Formula & Symmetry & System & Method & Result \\
\hline
Ba3SnGe2O8 & P-3m1 & 119Sn Mössbauer spectrum & r2SCAN & isomeric shift of Sn referred to CaSnO$_{3}$ or SnO$_{2}$ 4.29 mm/s; Sn quadrupole splitting 0.07 mm/s; zz component of the Sn electric-field-gradient tensor in its principal axis system -0.81 ×10²¹ V/m²; Sn quadrupolar asymmetry parameter η$_{Q}$ 0.00 \\
inverse spinel Mg$_{2}$TiO$_{4}$ & Imma & - & r2SCAN & DOS effective mass m$_{d}$* of the conduction band 2.6 m_e; effective density of states in the conduction band at 300 K 1e+20 cm⁻³; ΔE to next CB 0.61 eV; valence-band hole effective mass 4.0 m_e; hole density-of-states effective mass 10 m_e; effective density of states in the valence band at 300 K 8.4e+20 cm⁻³ \\
Y3NiPdCuAl3 & P-6 & - & r2SCAN & compression modulus 95 GPa \\
Cu$_{2}$Au$_{2}$Bi & P4/mbm & - & r2SCAN & real dielectric function ε$_{1}$(633 nm) -10; ε″(633 nm) 24 \\
La$_{2}$OSe$_{2}$ & Cmc2$_{1}$ & - & r2SCAN+rVV10 & zz component of the O electric-field-gradient tensor in its principal axis system 2.45 ×10²¹ V/m²; O quadrupolar asymmetry parameter η$_{Q}$ 0.29; O NQCC (absolute value) 1.52 MHz; highest O NQR frequency 0.448 MHz \\
La3Ag2Zn2Si4 & Immm & - & r2SCAN & average La Bader charge 1.53 e; average Ag Bader charge -0.82 e; average Zn Bader charge 0.01 e; average Si Bader charge -0.75 e \\
KBi2CuS4 & Cmc21 & - & r2SCAN & Cu NQCC (absolute value) 42.1 MHz; highest Cu NQR frequency 21.5 MHz \\
SrYGe3 & Cmcm & - & r2SCAN & ε$_{2}$^inter(3 eV) 16; ε$_{2}$^inter(5 eV) 7.8 \\
ScZr$_{2}$Rh$_{9}$ & P4/mmm & - & r2SCAN & zz component of the Sc electric-field-gradient tensor in its principal axis system 0.21 ×10²¹ V/m²; Sc quadrupolar asymmetry parameter η$_{Q}$ 0.00; Sc NQCC (absolute value) 1.10 MHz; highest Sc NQR frequency 0.236 MHz; zz component of the Zr electric-field-gradient tensor in its principal axis system -0.17 ×10²¹ V/m²; Zr quadrupolar asymmetry parameter η$_{Q}$ 0.00 \\
Ga$_{5}$P$_{3}$Se$_{3}$ & Pmm2 & - & r2SCAN & modulus of rigidity 36.9 GPa; tensile modulus 91.7 GPa; ν 0.24; mass density 4.58 g/cm3; bulk modulus 59.5 GPa; A$_{U}$ 0.87 \\
PbP$_{6}$N$_{12}$H$_{4}$ & Fmm2 & - & r2SCAN & number of 6s electrons per lead atom in filled states 2.0; DOS-weighted average of E − E$_{VBM}$ over occupied Pb 6s states -5.66 eV; number of 6p electrons per lead atom in filled states 0.9; DOS-weighted average of E − E$_{VBM}$ over occupied Pb 6p states -3.33 eV; number of 3p electrons per phosphorus atom in filled states 1.5; DOS-weighted average of E − E$_{VBM}$ over occupied P 3p states -7.29 eV \\
BaPd$_{3}$Ga & Cm & - & r2SCAN & D(E$_{F}$) 0.37 per eV per atom \\